WC run on Sn3PbS2Se2, 2D sheet (remark: doubtful: it includes the strain energy of another functional's geometry) finished: energy of mixing from Sn2SSe and Pb2SSe as such sheets = 6.701 meV/atom
hybrid DFT (HSE06) run on SnPb3S2Se2, 2D sheet (remark: doubtful: it includes the strain energy of another functional's geometry) finished: energy of mixing from Sn2SSe and Pb2SSe as such sheets = 1.785 meV/atom
hybrid DFT (HSE06) run on SnPbSSe, 2D sheet (remark: doubtful: it includes the strain energy of another functional's geometry) finished: energy of mixing from Sn2SSe and Pb2SSe as such sheets = -2.739 meV/atom